DFT results

Compound; Space group; System; Functional; Remark; Result
CsKNb₂O₆; Amm2, orthorhombic; -; r2SCAN; -; formation energy from the elements -2.7 eV atom⁻¹
Au₂CdGeSe₃Te; Cm, monoclinic; -; LDA; doubtful: it includes the strain energy of another functional's geometry; formation energy from the elements -0.1 eV atom⁻¹
Hg₆SSe₂Te₃; Pmm2, orthorhombic; -; N12; -; formation energy from the elements -0.1 eV atom⁻¹
C₆H₄Br₂O₂Se; Pc, monoclinic; at a pressure of 2 GPa; DD-r2SCANH; -; theoretical minimum vertical band gap 5.095 eV
Al₂Ga₃N₂Sb₃; I4̄m2, tetragonal; -; PBEsol; -; lowest ω_opt(Γ) (< 0 if imaginary) 31.45 cm⁻¹
Ca₃O₁₄Sc₃Sn₂Ta; P321, trigonal; -; PBEsol; -; mean atomic volume 14 Å³ per atom
CrOsRu₄Ta₆; Immm, orthorhombic; at a pressure of 3 GPa; r2SCAN+SOC; -; average DOS within approximately ±0.4 eV of the Fermi level 0.807 states/eV per atom
ZrTeBrI; R3m; -; HSE06+D3(BJ); -; mean atomic volume 30 Å³ per atom
AgAu₂CsSe₂; C2/m, monoclinic; -; DD-RSH-CAM; -; theoretical bandgap 3.3 eV
SnZnSeTe; P63mc; -; r2SCANh; -; theoretical bandgap 1.1 eV
SnSi5CGe5; P3m1; -; r2SCAN; -; theoretical bandgap 0.0 eV
S₂Te₂VW; P6̄m2, hexagonal; AFM, alternating (0001) planes; rev-vdW-DF2; -; net spin moment 0.0 μB/atom